Computed values

## BeCN$_{2}$ (space group I$\bar{4}$2d), (110) surface plane, film thickness 13.6 Å
HSEsol results
calculated band gap: 5.66 eV

## Ge2STe (space group P21/m)
HSEsol+SOC results
calculated band gap: 0.73 eV

## AuAg$_{2}$SiSe$_{4}$ (space group I$\bar{4}$2m), (100) surface plane, film thickness 11.5 Å
DFT-PBEsol results
remark: doubtful: the gap is so narrow that the bands may be crossed or inverted
calculated band gap: 0.02 eV

## Ba$_{2}$Ag$_{2}$Sn, (010)-oriented slab, ~13 Å thick, indexed on the ordered crystal's axes, outermost Ag replaced by Au
DFT-HSE06 results
calculated band gap: 0.00 eV

## MnCo$_{2}$Ni$_{4}$Pt (space group Fmm2)
DFT-PBEsol results
calculated band gap: 0.00 eV

## SrPb$_{2}$F$_{6}$ (space group Immm), (110) surface plane, film thickness 10.1 Å
DFT (LDA) results
calculated band gap: 4.21 eV

## In$_{5}$PAs$_{4}$ (space group I4/mmm), (100) surface plane, film thickness 6.0 Å
DFT-PBEsol results
calculated band gap: 0.00 eV

## InAl$_{2}$As$_{2}$Sb (space group Cm)
DFT (LDA) results
calculated band gap: 0.58 eV

## Sc$_{2}$RuNi (space group P4/mmm), (110) surface plane, film thickness 13.5 Å
DFT-HSE06 results
calculated band gap: 0.00 eV

## K$_{3}$F$_{2}$Br (space group Immm), (100) surface plane, film thickness 12.8 Å
DFT-r2SCAN results
calculated band gap: 4.47 eV

## alpha-V2O5 (space group Pmmn), (100) surface, 7.1 Å film
HISS results
calculated band gap: 4.18 eV
experiment: V2O5 (Pmmn): band gap 2.17 eV (n-type, bulk oxide)

## IrPd$_{5}$ (space group P$\bar{6}$m2), (11$\bar{2}$0) surface plane, film thickness 5.5 Å
DFT (LDA) results
calculated band gap: 0.00 eV